Simulation summary

beta-Si$_{3}$N$_{4}$, Al–Mg defect pair (Al$_{Si}$–Mg$_{Si}$), charge 0, spin 1/2, about C1 symmetry, nucleus: N with 3 Si at 1.72 to 1.74 Å, 2.75 Å from the atom with the most spin, mean of 2 alike / r²SCAN on HSE06 geometries / e²Qq/h (¹⁴N) -2.10 MHz / net unpaired spin inside the atomic Voronoi polyhedron 0.027 electrons
layer of (001)-oriented m-HfO$_{2}$ with an amorphous SiO$_{2}$ underlayer, O atom (bonded to 2 Si at 1.63 Å and 1 Hf at 2.79 Å; 4.2 Å from the defect's centre; 1.7 Å into the amorphous SiO2 from the interface) at an O vacancy (charge +2; 0.6 Å into the amorphous SiO2 from the interface) in a stack / HSE06 hybrid DFT (remark: one small model of the interface) / IAO atomic charge of oxygen in the electronic ground state -0.91 e
adsorbed Si atom on the mixed Si/W termination of C11b WSi$_{2}$(110), ideal cut / PBEsol + transition-state theory with r²SCAN vibrations (remark: the same calculation in r2SCAN missed its lab check on pure metals' adatoms; this ideal face wouldn't be stable in equilibrium) / base-10 logarithm of the defect diffusion coefficient (cm²/s) across [$\bar{1}$10] at 300 °C -7.1
InP (F$\bar{4}$3m), V_P at the P core of the perfect 60° dislocation, Burgers vector 1/2⟨110⟩, line along ⟨110⟩, glide plane (111), core structure: glide set, with a 5/7 ring and a single period, one defect per 16.7 Å of line / r2SCAN meta-GGA (remark: this method missed its lab check in Si; includes the potential of a charged line, which depends on the cell) / binding energy to the dislocation (positive = attractive) at a Fermi level 0.53 eV above the VBM 2.11 eV / binding energy to the dislocation (positive = attractive) at a Fermi level 0.89 eV above the VBM 2.01 eV
bare anatase-phase TiO$_{2}$ (101) substrate, C atom (bonded to H and 2 C) of intact adsorbed acetylacetone (enol), coverage 0.86 per nm² / r²SCAN ΔSCF on r²SCAN+rVV10 geometries / C 1s binding energy (referenced to the vacuum level of the adsorbate-free surface, calibrated to one measured line) 290.44 eV
O$_{2}$* → 2 O* on MeCp-precovered Rh(111) (1.9 MeCp nm⁻²), 1.57 nm² cell / harmonic transition-state theory on RPBE//rev-vdW-DF2 (remark: any barrier to entering the layer is left out) / log10 γ (reaction probability per gas-phase collision with the surface, no blocking by the layer, 300 °C) 0.0
bare InAs(110), etch step COF2(g) → COF (on 1 As) + F (on 1 In) (COF2 breaking its C-F bond), 1.57 nm² cell / r²SCAN+rVV10 (remark: not checked against measurements; a higher saddle may lie on the way; the path starts from an adduct; the saddle covers only a later part of the step; the saddle covers only part of the step) / activation barrier in the reverse direction 1.10 eV
NiSi$_{2}$ (Fm$\bar{3}$m), K dopant on a Si site / r2SCAN meta-GGA (remark: not checked against measurements) / K impurity formation energy, referenced to bulk K and bulk Si 4.43 eV
unsupported (101) slab of rutile GeO$_{2}$ (space group P42/mnm) containing 6 cation layers, 2×1 cell, with 1 × (O replaced by 2 Cl) on each face per 46 Å² cell / r²SCAN+rVV10 (remark: not checked against measurements) / mean bond length of Cl bound to 1 cation (at the face with the higher vacuum level) 2.14 Å / mean Bader charge of Cl bound to 1 cation (at the face with the higher vacuum level) -0.48 e / average bond length of 2-fold coordinated O at the surface with the higher vacuum level 1.80 Å / mean Bader charge on O atoms coordinated to 2 cations on the higher-vacuum-level face -1.21 e / average bond length of 3-fold coordinated O at the surface with the higher vacuum level 1.90 Å / mean Bader charge on O atoms coordinated to 3 cations on the higher-vacuum-level face -1.28 e
hydrogen-passivated (2×1) reconstruction of the germanium (001) surface, outside the reaction site, reaction Si2H5* + H* → SiH2* + SiH4(g) (elimination from an adsorbed fragment; the group's SiH3 leaves with the other site's H, and its Si atom bonds to that site) at the two atoms of one dimer (Ge-Si2H5 and Ge-H), 2.56 nm² cell / r²SCAN+rVV10 / zero-point correction to the activation barrier -0.09 eV / zero-point correction to ΔE$_{rxn}$, to the separated products -0.04 eV
aminated monoclinic HfO2(001), with 3.8 bridging NH2 and 3.8 bridging OH per nm², band of the O-H stretch of hydrogen-bonded OH bonded to two Hf (one mode per cell) at the reacting site before the step N-H* + SiMe3(NMe2) → N-SiMe3* + HNMe2, 1.1 nm² cell / r²SCAN+rVV10 / average interatomic distance in the bonds that stretch 0.997 Å / interatomic force constant along the bond axis, from the Cartesian Hessian 33.4 eV/Å² / H···O hydrogen-bond length 1.70 Å
Hf(NH$_{3}$)I* → Hf(NH$_{2}$)(HI)* on Hf/N-terminated HfN(100) / optB88-vdW//rev-vdW-DF2 (remark: the same calculation in rev-vdW-DF2 missed its lab check; probably too high; only an estimate, as no saddle converged; a reactant or product has no intact minimum) / E$_{TS}$ − E$_{IS}$, with the adsorbed reactant as initial state 0.96 eV
AlH(CH$_{3}$) on Al/Ni-terminated NiAl(110) with 1.2 iPr-dad nm⁻² preadsorbed, 1.64 nm² cell, iPr-dad: 1,4-diisopropyl-1,4-diazabutadiene / optB88-vdW//rev-vdW-DF2 (remark: the same calculation in rev-vdW-DF2 missed its lab check on clean surfaces; the clean surface's cell may differ in width) / adsorption energy penalty vs. the clean surface (positive = weaker binding) -0.04 eV
bare tetragonal SrTiO3(001), SrO-ended, ordered monolayer of the sulfonic acid C4H10O3S (R-SO3H → RSO3* + H*, R = butyl, H* on a surface anion) / optB88-vdW on rev-vdW-DF2 geometries (remark: not checked against measurements; a small difference, which magnifies errors) / grafting energy per additional molecule between grafting densities of 2.20 and 3.30 nm⁻² (negative = favourable) -3.4 eV / grafting energy per additional molecule between grafting densities of 3.30 and 4.95 nm⁻² (negative = favourable) -2.2 eV
H-transfer step from adsorbed CH$_{3}$CH$_{2}$CH$_{2}$ to the Ir(100) surface, CH$_{3}$CH$_{2}$CH$_{2}$* → CH$_{3}$CH$_{2}$CH* + H* / RPBE//rev-vdW-DF2 (remark: not checked against measurements) / ΔE$_{r}$ (each adsorbed species calculated separately) -0.39 eV
interstitial oxygen near the interface between amorphous HfO$_{2}$ and monolayer WSe$_{2}$, 6.8 Å into the amorphous HfO2 from interface 2, bonded to 2 Hf + 1 O at charge 0, bonded to 3 Hf at charge -2, Fermi level at the VBM of monolayer WSe2, against O2 molecules / HSE06+D3(BJ) (remark: one site in one model; its depth differs with its charge; not checked against measurements) / E^f (q = -2) 0.21 eV
monoclinic (P21/c) HfO2 with Mg on 6.25% of the cation sites and Nb on 12.5% of the cation sites, stress-free, one quasi-random Hf26Nb4Mg2O64 cell / HSE06 on r²SCAN+rVV10 geometries (remark: not checked against measurements) / calculated E$_{gap}$ (counting any defect levels) 4.54 eV
a (110) superlattice of perovskite SrTiO3 and SrHfO3, 3 and 1 cation planes in turn, stress-free, space group P21, pseudocubic axes a ≤ b / DFT-LDA (remark: the same calculation in PBEsol on the r2SCAN+rVV10 structure missed its lab check) / optical dielectric constant along the a axis 5.68 / ion-clamped dielectric constant along b 5.74 / high-frequency dielectric constant along c 5.46
amorphous In-Ga-Zn oxide (In:Ga:Zn = 5:1:6), O atom (bonded to 2 In and 2 Zn; 2.96 Å from the defect) at interstitial H (charge -1; as a hydroxyl; nearest metals Zn at 2.4 Å, Zn at 2.4 Å, Zn at 2.4 Å, Ga at 2.6 Å and In at 2.7 Å) / r2SCAN meta-GGA (remark: not checked against measurements; a learned potential made the glass; it may ionize in a larger cell; metals trap two of the electrons, and in HSE06 such forms are almost never as stable as charge +1; includes a lasting rearrangement of the glass; without the cell's charged background, about 0.2 eV higher per unit of positive charge; with the core hole its sign may differ) / O 1s binding energy shift without final-state effects, relative to the O average in the defect-free film 0.04 eV / initial-state ΔBE(O 1s) vs. the same atom without the defect 0.00 eV
surface reaction RuCl2(CO)3(ads) + AlCl3(ads) → RuCl(CO)3(ads) + AlCl4(ads) on Al/Ru-terminated RuAl(110) / RPBE//rev-vdW-DF2 (remark: this method puts whole depositions too far uphill) / ΔE$_{r}$ (each adsorbed species calculated separately) -0.10 eV
AlN(11$\bar{2}$0), otherwise clean, reaction Cl* + H* → HCl(g) (recombinative desorption) at two bonded surface atoms (Al-Cl and N-H), 1.07 nm² cell / RPBE//r²SCAN+rVV10 (remark: r2SCAN+rVV10 missed its lab check on barriers; a lower path may exist; no saddle was found) / activation energy E$_{a}$ 2.03 eV
bare MgO (100) substrate, surface Mg atom (bonded to 5 O, and to F of the adsorbate; 0.1 Å above the adsorbate-free surface's top heavy atom; one of 4 alike) beside intact adsorbed MoF6, coverage 0.71 per nm² / PBEsol ΔSCF on r²SCAN+rVV10 geometries (remark: its lab check passed, but had no case like this; its calibration, in a metal, may not carry over; a bond of the surface opens) / Mg 2p3/2 binding energy (referenced to the vacuum level of the adsorbate-free surface, calibrated to one measured line) 53.74 eV
amorphous InGaO_x (In/Ga = 1/5), Ga atom (bonded to 4 O; to 5 O without the defect; 2.72 Å from the defect) at interstitial H (charge +1; as a hydroxyl; nearest metals Ga at 2.3 Å, Ga at 2.5 Å, Ga at 2.6 Å, Ga at 2.7 Å and Ga at 2.9 Å) / r2SCAN meta-GGA (remark: not checked against measurements; a learned potential made the glass; without the cell's charged background, about 0.2 eV higher per unit of positive charge; with the core hole its sign may differ) / Ga 1s binding energy shift without final-state effects, relative to the Ga average in the defect-free film 0.28 eV / initial-state ΔBE(Ga 1s) vs. the same atom without the defect 0.29 eV
Si on C's site near the interface of nitrided SiO2 on the polar faces of 4H-SiC, 3.8 Å into the 4H-SiC from interface 1, the Si face, (0001), of 4H-SiC against nitrided SiO2, at a site bonded to 4 Si / HSE06 hybrid DFT (remark: one site in one model) / total spin magnetic moment (q = +2) 0.00 μB / minimum bond length at the Si atom (Si–Si bond), charge state +2 2.188 Å / atomic charge of Si in the intrinsic atomic orbital basis, charge state +2 0.00 e
polar orthorhombic HfO$_{2}$ (space group Pca2_1) with 3.12% of the cations replaced by Y and 3.12% by V, stress-free, one quasi-random Hf30YVO64 cell, single domain, axis 1 the long one and 3 along the polarization as counted from fluorite / DFT (PBEsol) (remark: not checked against measurements) / C$_{11}$ 321 GPa / C$_{22}$ 373 GPa / C$_{33}$ 371 GPa / C$_{23}$ 121 GPa / C$_{13}$ 97 GPa / C$_{12}$ 121 GPa
the product complex of the gas-phase ligand exchange Ir(Me-amd)(CO)2 + SiH2Cl2 → IrCl(CO)2 + SiH2ClN(C(CH3)(NCH3))(CH3), singlet; Me-amd: N,N'-dimethylacetamidinate / ωB97X-D3(BJ) / entropy change from the isolated reactants at 298 K and 1 bar -189.3 J/(mol K) / Ir–Si bond length (additional bond between the reactants) 2.97 Å / Ir-Si Mayer bond order (extra bond between the reactants) 0.26 / Hirshfeld charge of the first reactant fragment 0.27 e
the reaction Al(CH3)2* → Al(CH3)* + CH3* on Al/Cu-terminated θ-CuAl2(101) / harmonic transition-state theory on r²SCAN+rVV10//rev-vdW-DF2 (remark: the same calculation in rev-vdW-DF2 missed its lab check on barriers) / log10 k$_{fwd}$ (s⁻¹) at 200 °C 8.2 / log10 k$_{fwd}$ (s⁻¹) at 300 °C 8.8 / log10 k$_{fwd}$ (s⁻¹) at 400 °C 9.2 / log10 of the reverse rate constant in s⁻¹ at 300 °C, per site at unit coverages 7.0
gaseous YCpBr, name: bromo(cyclopentadienyl)yttrium / ωB97M-V//ωB97X-D3(BJ) (remark: not checked against measurements) / adiabatic ionization potential 5.56 eV
amorphous mixed oxide of indium, gallium and zinc in the atomic proportions 5:1:3, O atom (bonded to 2 In and 1 Zn; 1.72 Å from the defect) at interstitial H (charge +1; as a hydroxyl; nearest metals Zn at 2.3 Å, Zn at 2.4 Å, Zn at 2.6 Å, In at 2.8 Å and Zn at 3.0 Å) / r2SCAN meta-GGA (remark: such values missed their lab check; a learned potential made the glass) / C_Q(¹⁷O) 3.20 MHz / electric-field-gradient (EFG) asymmetry η 0.58
free-standing GaS monolayer with an Pd adatom / HSE06 hybrid DFT (remark: such values missed their lab check) / (0/+) defect level above the top of the valence band 0.65 eV / (0/+) defect level below the bottom of the conduction band 2.59 eV / ε(+1/0) vs. vacuum -6.13 eV
Al diffusion along the coincidence interface of Cu(111) with Ta-terminated trigonal Ta2N(0001), matched at 13:9 surface cells, rotated by 13.9°, Ta2N strained by -1.2% and -1.2% / RPBE (remark: the same calculation in r2SCAN missed its lab check; an idealized interface) / segregation energy relative to the most stable site in bulk Cu (negative = favourable) -0.25 eV
amorphous Ga2O3, H atom (neighbours Ga at 1.59 Å (which has 3 O), Ga at 2.19 Å (4 O); nearest O at 2.46 and 2.58 Å) at an O vacancy holding one H (charge 0; as H on metal; the missing O was bonded to 3 Ga; nearest metals Ga at 1.9 Å, Ga at 2.1 Å, Ga at 2.1 Å, Ga at 3.1 Å and Ga at 3.6 Å) / r2SCAN meta-GGA (remark: not checked against measurements; a learned potential made the glass; this form is never the stable one in HSE06) / ¹H a$_{iso}$ 5.2 MHz / weakest principal hyperfine coupling to the hydrogen-1 nucleus 4.2 MHz / A$_{mid}$(¹H) (hyperfine principal value of intermediate magnitude) 4.6 MHz / A$_{max}$(¹H) (hyperfine principal value of largest magnitude) 6.9 MHz